Simulation summary

the aqueous cleavage of the Si-O bond of Si(CH=CH2)(CH3)2-OSiH3 (a cluster model of a silylated oxide or low-k film) by HF with H3O⁺ (explicit solvation by 3 extra waters, 1 molar etchant in preassociated form, direct channel, not via an adduct) was studied in PBE0-D3(BJ)/SMD//B3LYP-D4 (remark: this method missed its lab check), where its Gibbs free energy of association of the separated reactants into the reactant complex at 25 °C equals 22.9 kJ mol⁻¹, its ΔG‡ relative to separated reactants (Si–F forming, Si–O breaking, 3 H transfers, 25 °C) equals 84.4 kJ mol⁻¹ and its G(product complex) − G(separated reactants) at 25 °C equals 11.8 kJ mol⁻¹.
An O atom (bonded to C, and to 2 Co of the surface) of intact adsorbed EtCOOH on clean Co(0001) (adsorbed at a surface density of 1.19 × 10¹⁴ per cm²) was studied in RPBE ΔSCF on r²SCAN+rVV10 geometries (remark: its lab check passed, but had no case like this), where its BE(O 1s) relative to the Fermi edge with single-line experimental calibration equals 532.57 eV.
initially bare rutile-phase GeO2(110) with O replaced by Cl (2 Cl per O) at an areal density of 2.8 O nm⁻² (surface area of 1.07 nm² per cell) was studied in r²SCAN+rVV10 (remark: sensitive to the slab's thickness), where its N_broken (back bonds, per cell) equals 0.
An O–vacancy defect pair (O_F–V_F) in CaF2 (space group Fm-3m) (minimum-energy configuration at every charge state) was studied in DD-r²SCAN (remark: not checked against measurements), where its minimum principal component of the elastic dipole tensor for q = 0 (positive = expansive) equals -0.2 eV, its second-largest principal component of the elastic dipole tensor for charge state 0 (positive if the defect expands the lattice) equals 1.2 eV and its maximum eigenvalue of the elastic dipole tensor P_ij for q = 0 (positive = expansive) equals 1.4 eV.
Within DD-r²SCAN, an oxygen–zirconium divacancy (V_O–V_Zr) in ordered Hf0.5Zr0.5O2 (space group Pc) (O site, CN = 1 Hf + 2 Zr, ⟨d⟩ = 2.11 Å, M = 1 μB (q = -1) and 0 μB (q = -2)) (remark: one charge is never the lowest (negative U); the carrier changes its orbital on the way; the host also self-traps holes; such barriers missed their lab check, and real ones can be far lower) is found to have a Marcus barrier for hole capture in charge state -2 of 0.02 eV.
Within PBEsol ΔSCF on r²SCAN+rVV10 geometries, an O atom (in Cl2H2O2W; bonded to H and W; accepting an H bond from O; one of 2 alike) of the adsorbed product of the step O-WCl3(OH)* + H2O → O-WCl2(OH)2* + HCl (earlier: WCl5 binds at O-H and loses Cl as HCl, then H2O replaces the grafted group's Cl with OH, releasing HCl) on (101) face of alpha-cristobalite SiO2 carrying 4.9 hydroxyls per square nanometre as single silanols (adsorbed at a surface density of 0.61 × 10¹⁴ per cm²) (remark: not checked against measurements; the product may have lower forms) is found to have an oxygen 1s core-electron binding energy shift (ΔCEBE) from O bonded to 2 H in gaseous H2O of -2.03 eV.
Within optB88-vdW on rev-vdW-DF2 geometries, an ordered monolayer of the aminosilane C8H21NSi (O-H* + R-SiMe2(NMe2) → O-SiMe2R* + HNMe2, R = butyl) on 4H-SiC(0001), with one OH on each top Si atom (3.05 molecules per nm², 1 per cell) (remark: not checked against measurements; on the hexagonally stacked one of this polytype's two terraces; the reference surface relaxed to a lower form) is found to have a per-molecule reaction energy ΔE_r (from the uncoated surface and gaseous reactant, ΔE_r < 0 favorable) of -0.64 eV.
a single Hf adatom on bare NiAl(110) was studied in transition-state theory on RPBE with r²SCAN+rVV10's prefactor (remark: the same calculation in r2SCAN+rVV10 missed its lab check on barriers), where its adatom hop rate per path along the easy diffusion direction at 25 °C equals 840 s⁻¹, its adatom hop rate per path along the easy diffusion direction at 100 °C equals 74000 s⁻¹, its adatom hop rate per path along the easy diffusion direction at 250 °C equals 1.2e+07 s⁻¹ and its adatom hop rate per path along the easy diffusion direction at 400 °C equals 2.1e+08 s⁻¹.
Within DD-RSH-CAM, a C-on-S substitution (C_S) in cubic ZnS (remark: a charge may not be stable) is found to have a ZPL energy for electron capture by the 0 charge state of 2.51 eV, a Franck–Condon relaxation energy on electron trapping by the 0 charge state of 0.68 eV, a mean phonon energy of the q → q − 1 electron-capture transition with q = 0 of 26 meV, a lower bound to the Huang-Rhys S factor for electron capture at a centre in charge state 0 of 25.9, a classical electron capture barrier for charge state 0 of 1.25 eV and a luminescence band maximum for radiative capture of an electron by the defect with charge 0 of 1.84 eV.
The recoil ejection of Mo from the surface of pristine Mo(110) after an uptake of 4.8 Cl atoms nm⁻² (outward normal kick of 9.989 eV, Mo site with 10 Mo-Mo and 2 Mo-Cl bonds to the surface, 1.82 Å down from the uppermost atom, 0.84 nm² surface cell at 0 K, one trajectory) was studied in r²SCAN molecular dynamics, where its molybdenum height increase Δh at 143.76 fs equals 3.50 Å, its molybdenum height increase Δh at 192.88 fs equals 4.03 Å and its molybdenum height increase Δh at 255.4 fs equals 4.53 Å.
Within r²SCAN, a metal with a share of the trapped electrons at an O vacancy holding one H (charge -1; with two electrons trapped on metals) in amorphous indium gallium zinc oxide with an atomic ratio of In:Ga:Zn = 2:1:2 (remark: such values missed their lab check; a learned potential made the glass; most sites may ionize in a larger cell; some sites aren't minima in HSE06; some sites include a lasting rearrangement of the glass; most sites are probably less stable than at charge +1) is found to have a site-averaged magnitude of the ⁷¹Ga NMR quadrupolar coupling C_Q (8 such Ga sites) of 24.0 MHz, a minimum absolute ⁷¹Ga quadrupolar coupling constant C_Q among 8 sites where that atom is Ga of 15.3 MHz, an absolute ⁷¹Ga C_Q (highest of 8 sites where that metal is Ga) of 28.5 MHz and a ⁷¹Ga NMR C_Q magnitude spread (1σ, 8 sites where that atom is Ga) of 4.5 MHz.
the aqueous cleavage of the Si-C bond of SiF3-CH2F (a cluster model of a low-k film, as made or after a plasma) by HF2⁻ (3 further explicit waters, etchant at 1 mol/L, associative path) was studied in ωB97M-V/SMD//B3LYP-D4 (remark: this method missed its lab check), where its Gibbs free energy barrier at 25 °C (largest rise from the reactants or any preceding minimum) equals 95.4 kJ mol⁻¹, its common logarithm of the transition-state theory (TST) rate per bond per second in 1 molar etchant at 25 °C equals -3.9 and its log10 of the bimolecular Eyring rate constant per bond (L mol⁻¹ s⁻¹, 25 °C, dilute limit) equals 1.2.
Within rev-vdW-DF2, the band of the C-H stretch of CH bonded to two C (5 modes per cell) at the reacting site after the step N-H* + SiPh(OMe)3 → N-SiPh(OMe)2* + MeOH on (0001) face of beta-Si3N4 carrying 6.0 NH2 sites and 6.0 NH sites per nm² (in-plane cell area of 1.5 nm²) (remark: such values missed their lab check in r2SCAN+rVV10; the product may have lower forms) is found to have a harmonic band position averaged over modes with intensities as weights of 3080 1/cm.
A Ga–N defect pair (Ga_As–N_As) in cubic GaAs (charge +1, spin 1/2, about C1 symmetry, nucleus: Ga with 1 N at 2.03 Å, 1 Ga at 2.46 Å and 2 As at 2.54 to 2.58 Å, 2.46 Å from the atom with the most spin) was studied in PBEsol on HSE06 geometries (remark: rough, as it's sensitive to the k-mesh; the isotropic part lacks core polarization), where its ⁶⁹Ga isotropic hyperfine coupling equals 64.4 MHz and its anisotropic part (A∥ − a_iso)/2 of the ⁶⁹Ga hyperfine interaction equals 12.6 MHz.
the aqueous cleavage of the Hf-O bond of Hf(OH)3-OSi(OH)3 (a cluster model of a silicate of Hf) by HF (3 further explicit waters, etchant at 1 mol/L, a path on which the metal first binds the new group) was studied in LC-ωPBE-D3(BJ)/SMD//B3LYP-D4 (remark: this method missed its lab check; the metal has fewer neighbors than in many solids, so may react far more easily than its film; the metal may hold too few waters; ωB97M-V's barriers on metals are below measured ones; forms with a further bridge, which can be much lower, were left out), where its common logarithm of the transition-state theory (TST) rate per bond per second in 1 molar etchant at 25 °C equals 2.6.
the gas-phase reaction MoO2(acac)2 + SiH3NHSiH3 → MoO2(N(SiH3)2)(acac) + Hacac (second reactant: a molecular model of an imide bridge; surface modeled: silicon nitride; Hacac: acetylacetone (enol), acac: acetylacetonate) was studied in ωB97X-D3(BJ), where its length of the reacting Mo–O bond in the first reactant equals 2.00 Å, its BO_Mayer(Mo–O) of the reacting bond in reactant 1 equals 0.95, its q_Hirshfeld(Mo) in the first reactant equals 0.93 e, its d(H–N) of the reacting bond in the second reactant equals 1.01 Å and its Mayer bond order of the reacting H-N bond in the second reactant equals 0.91.
Within r²SCAN-D4//rev-vdW-DF2, solid Fe(C5H4Me)2 (molecular crystal, sp. gr. P21/c, Z(primitive) = 4) (remark: the same calculation in rev-vdW-DF2 missed its lab check on differences between like compounds) is found to have an enthalpy of sublimation at 298 K of 78.6 kJ mol⁻¹.
One Cl atom captured by the Al monovacancy in Ti2AlN (space group P63/mmc) (Cl uptake from HCl with H2 evolution, at a site bordered by 3 Ti, counting the cost of creating the vacancy by moving one Al to its elemental phase) was studied in r²SCAN (remark: not checked against measurements), where its energy of solution ΔE_sol (ZPE not included) equals 2.51 eV and its ZPE-corrected solution energy equals 2.50 eV.
An O atom (of a hydroxyl; neighbours Ga at 1.88 Å (which has 4 O), Ga at 1.92 Å (5 O); H at 0.981 Å; 0.98 Å from the defect) at interstitial H (charge +1; as a hydroxyl; nearest metals Ga at 2.4 Å, Ga at 2.6 Å, Ga at 2.8 Å, In at 3.1 Å and Zn at 3.1 Å) in amorphous indium gallium zinc oxide with an atomic ratio of In:Ga:Zn = 2:1:1 was studied in r²SCAN with half a core hole (remark: such values missed their lab check; a learned potential made the glass), where its change in oxygen K-edge X-ray absorption onset energy from that of the same atom without the defect equals 2.33 eV and its shift of the intensity-weighted mean energy of the O K-edge absorption vs. the same atom with the defect absent equals 1.60 eV.
Within r²SCAN, monoclinic (P21/c) Hf0.25Zr0.75O2 with Ga on 12.5% of the cation sites and compensating vacancies on 3.12% of the O sites (stress-free, one quasi-random Zr21Hf7Ga4O62 cell) (remark: not checked against measurements; the polar phase is strongly distorted) is found to have an energy above the polar orthorhombic phase (Pca2_1) of -45.1 meV per formula unit.
the reaction Ta(NH2)I5* → Ta(NH)I5* + H* on N-terminated ε-TaN(10-11) was studied in rev-vdW-DF2 (remark: this method missed its lab check; only an estimate, as no saddle converged), where its intrinsic activation energy of the surface step, from the adsorbed reactant equals 0.31 eV.
Within LAK on r²SCAN geometries, an O atom (bonded to 3 Ga; 3.65 Å from the defect) (the higher in coupling of 2 such) at an O vacancy holding two H (charge +2; as one H on metal and a hydroxyl; the missing O was bonded to 2 Ga and 1 Zn; nearest metals Ga at 1.9 Å, Ga at 2.2 Å, Zn at 2.6 Å, Ga at 3.0 Å and Ga at 3.6 Å) in amorphous In-Ga-Zn oxide (In:Ga:Zn = 1:4:1) (remark: such values missed their lab check; a learned potential made the glass) is found to have a ¹⁷O quadrupole coupling C_Q (eQV_zz/h) of 5.79 MHz.
MgZnO2 (Pmc21) with Sb on 3.12% of the Zn sites (6.6×10²⁰ cm⁻³) (ordered alloy, periodic array of neutral dopants, at the undoped r2SCAN lattice, site symmetry m, no spin-orbit coupling) was studied in LAK on r²SCAN geometries (remark: not checked against measurements; another form is close in energy, and other methods may prefer it), where its rms electron–defect scattering matrix element of the dopant multiplied by supercell volume Ω, for q = 0.56 Å⁻¹ at 0.78 eV from the conduction band edge equals 180 eV Å³.
Within r²SCAN on HSE06 geometries, an Au-on-Ga substitution (Au_Ga) in InGaZnO4 (space group P2/m) (Ga and Zn ordered in rows, charge -1, spin 1/2, about Cs symmetry, nucleus: Au with 5 O at 2.07 to 2.35 Å, part of the defect and with the most spin) (remark: transition-metal guests' couplings missed their lab check; the orbital term is left out, and may be large) is found to have a ¹⁹⁷Au Fermi contact term a_iso of 17.8 MHz and an axial hyperfine constant b of the ¹⁹⁷Au nucleus (where A∥ = a + 2b) of 21.7 MHz.